DFT results

crystal  case  method  remark  bond-averaged Cl-Al ICOHP for added Cl atoms with Al coordination number 1 [eV]  mean Cl-Al bond order (ICOBI) for added Cl bonded to 1 Al
initially bare α-Al2O3(0001), after replacing 2.9 O per nm² by 2 Cl each  1.37 nm² cell  r2SCAN+rVV10  a rebuilt layer, which a real surface needn't reach; from a provisional projection  -7.91  0.95